Simulation summary

With HSE06 hybrid DFT, we obtain for a missing O atom near the SiO2-on-Si3N4 interface (at a depth of 1.5 Å in amorphous SiO2 from interface 1, 2-fold coordinated by Si) (remark: one site in one model; shallow levels aren't counted; includes a wider rearrangement of the stack) an equilibrium trap charge state with E_F at E_v of a-Si3N4 of 2 e and a thermodynamically stable charge state for E_F at the a-Si3N4 CBM of 0.00 e.
Calculations on the dissociation of adsorbed CH2OH into adsorbed CHOH and adsorbed H on the Si-terminated (021) surface of C49-TiSi2 (indexed with a < c < b) with harmonic transition-state theory on rev-vdW-DF2 (remark: this method missed its lab check on barriers) yield a log10 of the rate constant of the forward reaction in s⁻¹ at 200 °C of 3.5, a log10 of the rate constant of the forward reaction in s⁻¹ at 300 °C of 5.1, a log10 of the rate constant of the forward reaction in s⁻¹ at 400 °C of 6.3 and a log10 k_b (s⁻¹ per site, unit coverages) at 300 °C of 9.5.
Calculations on Br⁻ production by DEA to gas-phase SeHBr with SeH as the neutral fragment with PBE0-D3(BJ)//ωB97X-D3(BJ) (remark: not checked against measurements) yield a 0 K thermochemical threshold energy of -1.11 eV.
Calculations on an O atom (bonded to C, and to Ir of the surface) of intact adsorbed CF3COOH on Ir(111), with a quarter layer of O in fcc hollows (2×2) (coverage 0.98 per nm²) with r²SCAN+rVV10 (remark: at best metastable, as a reacted form is lower; a bond of the surface opens) yield an O–C bond length of 1.33 Å, an O–Ir(surf) bond length of 2.02 Å and a height z (z = 0 at the top heavy atom of the adsorbate-free surface) of 0.8 Å.
Calculations on Ge on Si's site next to a vacancy of N in beta-Si3N4 (P63/m) (on the N site with 3 Si neighbours at a mean 1.74 Å, net spin 1 μB at charge -2 and 0 μB at charge -3, in a metastable form at charge -3) with DD-r²SCAN + one-dimensional multiphonon theory with HSE06 coupling (remark: other routes probably dominate; the repulsion is overstated; such values missed their lab check badly, and real capture can be far faster) yield a σ_n (direct multiphonon, 300 K, q = -2) of 2.8e-23 cm².
With r²SCAN+rVV10, we obtain for lanthanum-doped tetragonal ZrO2 (P42/nmc) with a dopant cation fraction of 12.5%, compensating oxygen vacancies at a site fraction of 3.12% and the dopants filling neighboring cation planes one by one along the polar phase's c direction (unstrained Zr28La4O62 supercell) (remark: the tetragonal cell is distorted, and is tetragonal only on average) an average AIM (Bader) charge of La of 2.16 e, an average AIM (Bader) charge of Zr of 2.69 e and an average AIM (Bader) charge of O of -1.35 e.
Calculations on polar orthorhombic (Pca21) ZrO2 with Y on 6.25% of the cation sites and Ta on 6.25% of the cation sites (Zr28Y2Ta2O64 SQS (one configuration), (001) film strained biaxially by 0%, collective polarization reversal, anions crossing the cation planes, Pbcm-mediated) with r²SCAN+rVV10 yield a mean anion displacement relative to the cations of 0.703 Å and an average dynamical charge per anion along the switching path of -2.02 e.
With scalar-relativistic ωB97M-V, we obtain for a single gas-phase pair of neutral B and Pt atoms (state: lowest found, energy reference: free atoms) (remark: not checked against measurements) a pair potential V(r) at r = 0.5 Å of 613.4 eV, a pair potential V(r) at r = 0.6 Å of 345.5 eV and a pair potential V(r) at r = 0.7 Å of 201.2 eV.
Calculations on the aqueous cleavage of the Si-C bond of Si(OSiH3)3-CH3 (a cluster model of a low-k organosilicate) by F⁻ (3 further explicit waters, etchant at 1 mol/L, associative path) with ωB97M-V/C-PCM//B3LYP-D4 (remark: this method missed its lab check; B3LYP-D4 and ωB97M-V disagree, so the saddle may be misplaced) yield a ΔG‡(25 °C, largest rise from reactants or any earlier minimum) of 184.1 kJ mol⁻¹ and a lg(k/s⁻¹) per bond from Eyring theory at 25 °C and c(etchant) = 1 mol/L of -19.5.
Calculations on the ligand transfer O* + PCl3 → O-PCl2* + Cl*, which hands Cl to a top Hf atom (originally bonded to 6 O) on uncovered monoclinic HfO2 (-111) (lateral cell area of 1.31 nm²) with RPBE//r²SCAN+rVV10 (remark: not checked against measurements; the ligand ends on another atom) yield a reaction energy relative to the separated reactants of -1.11 eV and an energy of reaction at the most stable site found, referenced to the separated reactants of -1.06 eV.
Calculations on a Na_In center in In3AlAs4 (P-43m) (ordered phase of the alloy) with HSE06 hybrid DFT yield a distance between Na and its nearest neighbor As in the 0 charge state of 2.75 Å, an off-center distance of the Na dopant, charge state 0 of 0.37 Å, a distance between Na and its nearest neighbor As in the -1 charge state of 2.71 Å and an off-center distance of the Na dopant, charge state -1 of 0.34 Å.
With HSE06 on r²SCAN geometries, we obtain for an O atom (bonded to 4 Zn; 3.43 Å from the defect) at an O vacancy holding one H (charge -1; as H on metal; the missing O was bonded to 4 Zn; nearest metals Zn at 1.8 Å, Zn at 1.9 Å, Zn at 2.1 Å, Zn at 2.7 Å and Zn at 3.1 Å) in In-Zn-O in the amorphous phase (In:Zn at. ratio 1:5) (remark: such values missed their lab check; a learned potential made the glass; it may ionize in a larger cell; metals trap two of the electrons, and in HSE06 such forms are almost never as stable as charge +1) a ¹⁷O quadrupole coupling C_Q (eQV_zz/h) of 1.35 MHz.
With HSE06 hybrid DFT, we obtain for Al_Ga in free-standing monolayer GaTe (remark: such sites, shapes and spins missed their lab check) a total spin magnetisation (q = +1) of 1 μB, a shortest Al–Ga interatomic distance at charge +1 of 2.55 Å, a net atomic charge of Al from Bader analysis, charge state +1 of 1.83 e, a total spin magnetisation (q = 0) of 0.0 μB, a shortest Al–Ga interatomic distance at charge 0 of 2.49 Å and a net atomic charge of Al from Bader analysis, charge state 0 of 1.87 e.
With r2SCAN meta-GGA, we obtain for Ti35Al15N50 in the amorphous state (without spin polarization) (remark: not checked against measurements; a learned potential made the glass) a mass density, ρ of 4.16 g/cm^3 and a density of states at the Fermi level of 0.29 states/(eV atom).
Calculations on SiCl4 adsorbed on bare Mo(110) (coverage 0.89 per nm², intact) with vdW-DF2 (remark: the same calculation in r2SCAN+rVV10 missed its lab check; at best metastable, as a reacted form is lower in r2SCAN+rVV10) yield an adsorption energy, negative when adsorption is favourable of -0.39 eV.
With HSE06 on r²SCAN geometries, we obtain for an O atom (bonded to 3 In and 1 Ga; 3.02 Å from the defect) at an O vacancy holding two H (charge +2; as one H on metal and a hydroxyl; the missing O was bonded to 2 In and 1 Ga; nearest metals Ga at 1.8 Å, In at 2.4 Å, Zn at 2.9 Å, In at 3.0 Å and In at 3.7 Å) in a-InGaZnO4 (cooling rate 270 K/ps) (remark: such values missed their lab check; a learned potential made the glass) a ¹⁷O quadrupole coupling C_Q (eQV_zz/h) of 3.42 MHz.
Calculations on gaseous LuBr⁻ (doublet, anion of: lutetium monobromide) with ωB97X-D3(BJ) (remark: more diffuse functions might bind the anion more) yield a zero point energy (ZPE) of 0.013 eV and a harmonic wavenumber (ω_e) of 207 cm-1.
With TASK, we obtain for an O vacancy near the interface of HfO2 on SiO2 on Si(001) (2.2 Å deep in a-SiO2 on the lower Si(001) face, interface 4, 2 Si neighbours) (remark: one site in one model; one charge is only metastable; the same calculation in HSE06 missed its lab check) a thermodynamic charge-state transition energy (+1/0) from the top of the silicon valence band of -0.71 eV.
Calculations on methoxo(methyl)bis(methylcyclopentadienyl)hafnium adsorbed on Si-CH3-terminated amorphous SiO2 (4.1 groups per nm²) (lateral cell area: 1.45 nm²) with ωB97M-V//r²SCAN+rVV10 (remark: not checked against measurements; one patch of a glass that a learned potential made; the slab may have a lower form) yield a non-dissociative adsorption energy (negative if bound) of -0.83 eV.
With RPBE//rev-vdW-DF2, we obtain for the reaction AlCl2F* → AlClF* + Cl* on Al/Rh-terminated RhAl(110) (remark: this method puts whole depositions too far uphill) an energy change of the surface reaction, each species adsorbed on its own of -0.06 eV.
With RPBE//rev-vdW-DF2, we obtain for the reaction (EtCp)* + O* → cyclo[C(CHCH3)CHCHCHCH]* + OH* on Ru(10-11) (remark: not checked against measurements) an energy change of the surface reaction, each species adsorbed on its own of 0.08 eV.
With rev-vdW-DF2//r²SCAN+rVV10, we obtain for the reaction WCl5 → WCl4* + Cl* on amorphous Al2O3 with 7.2 OH per 100 Å² of surface (lateral cell area: 1.11 nm²) (remark: r2SCAN+rVV10 missed its lab check on barriers; a higher saddle may lie on the way; an unconfirmed saddle; includes a surface proton's move; one patch of a glass that a learned potential made; other bonds change too; the adsorbed molecule has a nearly broken bond; the slab has a lower form) an activation energy from the adsorbed state of 0.50 eV.
Calculations on the aqueous ligand substitution [SbF(OH)5]⁻ + HF → [SbF2(OH)4]⁻ + H2O with PBE0-D3(BJ)/SMD//B3LYP-D4 with 12 explicit outer waters (remark: not checked against measurements, and ωB97M-V/SMD's mean absolute error on binding constants is 1.8 log units) yield a log10(K_eq) at T = 25 °C of 4.2.
With LC-ωPBE-D3(BJ)/SMD//B3LYP-D4 with no outer waters, we obtain for the aqueous equilibrium [Bi(H2O)8]³⁺ + C2H4O7P2⁴⁻ ⇌ [Bi(C2H5O7P2)(OH)(H2O)4]⁻ + 3 H2O (ligand, in any protonation state: 1-hydroxyethane-1,1-diphosphonate) (remark: the same calculation in ωB97M-V/SMD missed its lab check; the method's mean absolute error on like measurements is 8.8 log units) a log10 of the complex formation constant at 25 °C of 46.9.